{"compound": "RuO4 adsorbed on Si(110), with one H on each top Si atom", "system": "coverage 0.80 per nm², intact", "method": "r2SCAN+rVV10", "remark": "at best metastable, as a reacted form is lower in r2SCAN+rVV10; a bond of the surface opens", "min. d(O–Si), adsorbate O to surface Si [Å]": 1.70, "largest Δr(Ru–O) upon adsorption [Å]": 0.218}